First-principles data

With LDA, we obtain for a neutral S-on-Se antisite (site 1 of 4) in ZrSSe [P3m1] (36-atom cell, from the pure elements) (remark: doubtful: it includes the strain energy of another functional's geometry) a defect formation enthalpy ΔH<sub>f</sub> of -0.4 eV.